Simulation summary

S7TeVW3 (No. 156), neutral antisite Te on the S sublattice (site 2 of 7), supercell size: 36 atoms
functional: r²SCAN+D3(BJ)
remark: doubtful: the result may have an error that comes from the set-up or the analysis
mean outward shift of the defect site's first shell of neighbours: 0.154 Å

Cd3Pb3S4Se2 (No. 8), neutral antisite S on the Se sublattice (next to 3 Cd and 1 Pb), supercell size: 36 atoms
functional: r2SCAN
mean outward shift of the defect site's first shell of neighbours: -0.084 Å
largest shift of a host atom: 0.123 Å

ordered MoS1.25Se0.75 (No. 156), neutral Mo vacancy (site 4 of 4), supercell size: 36 atoms
functional: r²SCAN+D3(BJ)
mean outward shift of the defect site's first shell of neighbours: 0.007 Å
largest shift of a host atom: 0.156 Å

Bi2Cl7Tl (No. 2), neutral Tl vacancy, supercell size: 40 atoms
functional: PBEsol
mean outward shift of the defect site's first shell of neighbours: 0.023 Å
largest shift of a host atom: 1.135 Å

hexagonal gadolinium trihydride (No. 165), neutral H vacancy (12-fold site), supercell size: 24 atoms
functional: PBEsol
mean outward shift of the defect site's first shell of neighbours: 0.002 Å
largest shift of a host atom: 0.389 Å

Cd4Mg2Se3Te3 (No. 8), neutral Mg vacancy (next to 3 Se and 1 Te), supercell size: 36 atoms
functional: r2SCAN
mean outward shift of the defect site's first shell of neighbours: -0.044 Å
largest shift of a host atom: 0.187 Å

NaPd3Si2 (Imm2), neutral Na vacancy (site 1 of 2), 36-atom cell
functional: r2SCAN
mean outward shift of the defect site's first shell of neighbours: -0.005 Å
largest shift of a host atom: 0.045 Å

La8Pd5Pt (No. 82), neutral Pd vacancy (site 1 of 2), supercell size: 28 atoms
functional: r2SCAN
mean outward shift of the defect site's first shell of neighbours: -0.013 Å
largest shift of a host atom: 0.125 Å